- hexagonal Ba6N2SbBi [P-6m2, #187], O_{N}, substitution level 1/6: PBE (remark: doubtful) unit cell dimension c 6.670 Å, average distance from the impurity site to the 6 nearest atoms 2.725 Å, volume change per atom -0.646 %
- tetragonal ordered Sn0.5Si0.5S2 [P-4m2, #115], Br_{S} (next to 2 Si), substitution level 1/16: PBE+D3(BJ) unit cell dimension c 10.85 Å, average distance from the impurity site to the 2 nearest atoms 2.430 Å, volume change per atom 2.613 %
- trigonal Pt4AlTlP3I3 [P3m1, #156]: PBEsol (remark: doubtful) unit cell dimension c 5.529 Å
- trigonal Sn4SSe5Te2 [P3m1, #156], Bi_{Te} (site 1 of 2), 25% Bi substitution: PBE+D3(BJ) (remark: doubtful) unit cell dimension c 24.54 Å
- CdCl2 [P-4m2]: PBE+D3(BJ) (remark: doubtful) unit cell dimension c 5.241 Å
- Ge3Si5 [R3m], As substituting for Si (site 1 of 5), 1 in 20: PBEsol (remark: doubtful) unit cell dimension c 38.18 Å
- trigonal ordered Cs0.5Li1.5S [P-3m1, #164]: r2SCAN (remark: doubtful) unit cell dimension c 6.362 Å
- NbPt2Se6 [P-3m1], Bi substituting for Pt, 25% Bi: rev-vdW-DF2 (remark: doubtful) unit cell dimension c 17.00 Å